Compound	Case	Method	Remark	Reverse activation energy relative to the separately adsorbed products [eV]
loss of one H atom from adsorbed SiH4 to the Mo(110) surface, leaving SiH3* and H*, at an oxygen precoverage of 10.7 atoms per nm²	slab cell with a surface area of 1.12 nm²	rev-vdW-DF2	this method missed its lab check on clean surfaces' barriers; the layer rearranges into a lower form than its reference; the layer rearranges into a higher form than its reference, and a lower one may exist; an adsorbed state may be short-lived; the layer has a lower arrangement that the search missed	1.51
surface reaction CCHC(ads) → CHC(ads) + C(ads) on oxygen-covered Rh(111) (13.9 O atoms/nm²)	slab cell with a surface area of 1.01 nm²	RPBE//rev-vdW-DF2	an adsorbed atom has sunk below the surface; the saddle has no imaginary mode on a rigid slab; the surface itself rearranges; the layer rearranges into a higher form than its reference, and a lower one may exist; the barrier may be too low, as DFT didn't follow the whole path	1.90
SiH4(ads) → SiH3(ads) + H(ads) on acetylacetonate-covered Ru(0001) (1.9 ligands/nm²)	1.59 nm² cell, acac: acetylacetonate	r²SCAN+rVV10//rev-vdW-DF2	the same calculation in rev-vdW-DF2 missed its lab check on clean surfaces' barriers; a bond is so stretched that an adsorbate may be little more than its pieces	0.41